Simulation summary

RbCl (rubidium chloride) (R3m, rhombohedral), S$_\text{Cl}$ center (site 2 of 2), doped with 7.14% sulfur | HSE06 (remark: doubtful: differences from other cells or methods may come from unequal k-meshes, smearings or other settings) | maximum local spin moment: 0.511 Bohr magnetons
sodium lithium oxide (NaLiO$_2$) (Cmmm, orthorhombic) | DD-r2SCANH | calculated bandgap energy: 6.92 eV
Ca-Pt-Au compound Ca$_4$PtAu (P4/mmm, tetragonal), (101) face, 12.1 Å thick layer | r2SCAN | work function Φ: 2.73 eV
Pd3Cu, (0001) film, about 9 Å thick, with Mn for the outermost Cu | SOGGA | work function Φ: 4.98 eV
CuSO$_4$ (copper(II) sulfate) (P2$_1$/m, monoclinic), freestanding sheet, number of layers: 3 | rVV10 (remark: not the ground state) | IP: 7.36 eV
Nb$_2$CSSe (P3m1, trigonal), freestanding sheet, number of layers: 3 | r2SCAN+D3(BJ) | electronic DOS in a window of about ±0.2 eV centered on the Fermi energy: 0.231 states/eV per atom
GdNbO$_4$ (gadolinium niobate) (I4$_1$/a, tetragonal), (001) face, 5.5 Å thick layer | HSEsol | conduction band minimum below the vacuum level: 2.51 eV
W-Rh compound WRh$_3$ (C2/m, monoclinic), neutral V$_\text{Rh}$ center (site 2 of 3), 32-atom supercell, Rh-rich conditions | HSE06 (remark: doubtful: it includes the strain energy of another functional's geometry) | defect formation energy: 3.31 eV
Co-Pt compound Co$_7$Pt$_3$ (C2/m, monoclinic), (100) face, 12.8 Å thick layer | r2SCAN | E$_{surf}$: 2.24 J m-2
CaB$_2$H$_8$ (P4$_2$/m, tetragonal), neutral H$_\text{i}$ center, 44-site supercell | PBEsol | maximum host-atom displacement: 1.561 Å
Nb2Mn3Ge (R-3m) | PBEsol | heat of formation: -0.31 eV per atom
tantalum aluminum nitride (TaAlN$_2$) (P3m1, trigonal), (11$\bar{2}$0) face, 6.2 Å thick layer | HSEsol | calculated minimum direct band gap: 1.118 eV